DFT results

Ca8SrBa4 [R-3m, #166] | r²SCAN | 5p orbital population per Ba atom (occupied states) 6.0 | barium 5p band centre (filled states only, Fermi level at zero) -14.45 eV
Y6P5Se [C2/m] | r²SCAN | 4d orbital population per Y atom (occupied states) 2.0 | 3p orbital population per P atom (occupied states) 4.0 | phosphorus 3p band centre (filled states only, Fermi level at zero) -2.90 eV | 4p orbital population per Se atom (occupied states) 4.7 | selenium 4p band centre (filled states only, Fermi level at zero) -4.44 eV
RbIO2Cl2 [Cmcm, #63] | r2SCAN+rVV10 | 4p orbital population per Rb atom (occupied states) 6.0 | occupied Rb 4p band center relative to the valence band maximum -8.30 eV | 5p orbital population per I atom (occupied states) 2.4 | occupied I 5p band center relative to the valence band maximum -4.54 eV | 3p orbital population per Cl atom (occupied states) 5.5 | occupied Cl 3p band center relative to the valence band maximum -0.74 eV
Cu3Ni [Pnma, #62] | r²SCAN | 3d orbital population per Ni atom (occupied states) 9.0 | nickel 3d band centre (filled states only, Fermi level at zero) -1.50 eV | 3d orbital population per Cu atom (occupied states) 9.8 | copper 3d band centre (filled states only, Fermi level at zero) -3.02 eV
Cd2Eu2KSb3 [Pnma, #62] | r2SCAN+rVV10 | 3p orbital population per K atom (occupied states) 6.0 | potassium 3p band centre (filled states only, Fermi level at zero) -15.52 eV | 5d orbital population per Eu atom (occupied states) 1.6 | 4f orbital population per Eu atom (occupied states) 6.9 | europium 4f band centre (filled states only, Fermi level at zero) -0.35 eV | 4d orbital population per Cd atom (occupied states) 10
Sn2Mn3Co3O16 [Cm, #8] | r2SCAN+U | 5p orbital population per Sn atom (occupied states) 0.8 | occupied Sn 5p band center relative to the valence band maximum -4.21 eV | 2p orbital population per O atom (occupied states) 4.9 | occupied O 2p band center relative to the valence band maximum -2.70 eV
Ga2IrRhCa [I-4m2, #119] | r²SCAN | 4d orbital population per Rh atom (occupied states) 8.5 | rhodium 4d band centre (filled states only, Fermi level at zero) -2.34 eV | 5d orbital population per Ir atom (occupied states) 8.2 | iridium 5d band centre (filled states only, Fermi level at zero) -2.56 eV | 4s orbital population per Ga atom (occupied states) 1.2 | gallium 4s band centre (filled states only, Fermi level at zero) -7.04 eV
Tl2Ho2USe6 [C2/m] | r2SCAN+rVV10 | 6s orbital population per Tl atom (occupied states) 1.9 | occupied Tl 6s band center relative to the valence band maximum -4.61 eV | 6p orbital population per Tl atom (occupied states) 0.9 | 5d orbital population per Ho atom (occupied states) 1.8 | 6d orbital population per U atom (occupied states) 2.4 | 5f orbital population per U atom (occupied states) 2.9
Ti8MgO16 [P1, #1] | r2SCAN+U | 3d orbital population per Ti atom (occupied states) 1.9 | occupied Ti 3d band center relative to the valence band maximum -5.61 eV | 2p orbital population per O atom (occupied states) 5.0 | occupied O 2p band center relative to the valence band maximum -5.19 eV
C28H28CoN2O6 [P-1, #2] | r2SCAN+rVV10 | 2p orbital population per C atom (occupied states) 2.6 | occupied C 2p band center relative to the valence band maximum -6.25 eV | 2p orbital population per O atom (occupied states) 4.7 | occupied O 2p band center relative to the valence band maximum -5.14 eV
BiCu3Co4O12 [Im-3] | r2SCAN+U | 6s orbital population per Bi atom (occupied states) 1.9 | occupied Bi 6s band center relative to the valence band maximum -8.02 eV | 6p orbital population per Bi atom (occupied states) 1.2 | occupied Bi 6p band center relative to the valence band maximum -4.21 eV | 3d orbital population per Cu atom (occupied states) 9.1 | occupied Cu 3d band center relative to the valence band maximum -4.22 eV
TaYBa2O6 [Fm-3m, #225] | r²SCAN | 5p orbital population per Ba atom (occupied states) 5.9 | occupied Ba 5p band center relative to the valence band maximum -10.81 eV | 4d orbital population per Y atom (occupied states) 1.3 | occupied Y 4d band center relative to the valence band maximum -2.40 eV | 5d orbital population per Ta atom (occupied states) 2.4 | occupied Ta 5d band center relative to the valence band maximum -3.18 eV